First-principles data

trigonal Sn2GeSe6 (P-31m) by r²SCAN (remark: doubtful: it includes the strain energy of another functional's geometry) → E_f -0.32 eV/atom